DFT results

- Nb2Co2GaBi (I-42d): r2SCAN+rVV10 theoretical band gap 1.10 eV
- lead magnesium tin sulfide Pb2MgSnS4 (Pmm2): PBEsol theoretical band gap 0.00 eV
- La2GeCl2 (R-3m): r2SCAN theoretical band gap 0.58 eV
- NdHI2 (R3m), on the lattice of LaHI2: LDA+U theoretical band gap 1.50 eV
- iron cobalt oxide FeCoO4 (Imm2), using the FeIrO4 cell parameters: PBEsol theoretical band gap 0.00 eV
- magnesium cadmium zinc selenide Mg2CdZnSe4 (I-42m): HSE06 theoretical band gap 2.69 eV
- Cd5S2Se2Te (P1), Cm configuration, 47% heteroatomic pairs: HSE06 theoretical band gap 0.00 eV
- scandium silver arsenide ScAg5As (P4/mmm): SCAN+rVV10 theoretical band gap 0.00 eV